Computed values

wurtzite LiCl | r²SCAN | energy relative to the rock-salt phase 0.74 meV per atom